Formula & Symmetry & Method & Result \\
\hline
Zn$_2$GeS$_4$ & #121 & DFT-HSE06 & calculated least direct gap 3.62 eV; calculated band gap with spin-orbit coupling 3.60 eV \\
(2 1 1)-oriented Mo$_3$Sb$_7$ surface & #229 & DFT-r2SCAN & surface energy 0.9 J/m2 \\